Computed values

At the r2SCAN+D3(BJ)-ATM level, NbTi3O8 (space group Cm, No. 8) shows an electronic density of states near the Fermi level (within about 0.4 eV) of 0.516 states/eV per atom.

At the HSE12s level, a Be-for-Cu substitution (BeCu) in L10 AuCu (site fraction 1/16) shows an electronic density of states near the Fermi level (within about 0.4 eV) of 0.238 states/eV per atom.

According to rev-vdW-DF2, CaY2HfP4 (space group P2/m, No. 10) has an electronic density of states near the Fermi level (within about 0.4 eV) of 0.165 states/eV per atom.

At the r2SCAN level, NaTi5Se8 (space group C2/m, No. 12) shows an electronic density of states near the Fermi level (within about 0.4 eV) of 0.669 states/eV per atom.

According to HISS, Sc2NiGa (space group P4/mmm, No. 123) has an electronic density of states near the Fermi level (within about 0.4 eV) of 0.407 states/eV per atom.

At the OFR2 level, a neutral vacancy on the Pt sublattice (VPt) in Mg3Pt2PdGa3 (space group P31m, No. 157) (cell size N_atoms = 27) shows an electronic density of states near the Fermi level (within about 0.4 eV) of 0.338 states/eV per atom.

At the r2SCAN+SOC level, F substituting for B (6-fold site) in Ru2B3 (space group P63/mmc) (1 in 24) shows an electronic density of states near the Fermi level (within about 0.4 eV) of 0.311 states/eV per atom.

At the r2SCAN level, a Hf-for-Eu substitution (HfEu) in EuNiSi2 (space group Cmcm, No. 63) (site fraction 1/8) (remark: not the ground state) shows an electronic density of states near the Fermi level (within about 0.4 eV) of 1.339 states/eV per atom, a near-EF spin polarization of 72.05 %, a total spin moment ms of the cell of 47.72 μB and a largest local magnetic moment (spin contribution) of 6.700 μB.